Hf2TiC3 [Cmmm] by GGA-PBEsol => energy of formation -0.93 eV/atom
ordered Al0.5In0.5 [R-3m] by rSCAN (remark: doubtful: the k-mesh, or the interpolation on it, may be too coarse) => density of states within about 0.4 eV of the Fermi level 0.305 states/eV per atom
BaAl4 [I4/mmm] by r²SCAN => density of states within about 0.4 eV of the Fermi level 0.253 states/eV per atom
ferrite (Fe), (001)-oriented surface, film 4.2 angstroms in thickness by GGA-PBE => work function 3.77 eV; vs lab value: work function = 4.4 eV ((001) face, approximate value)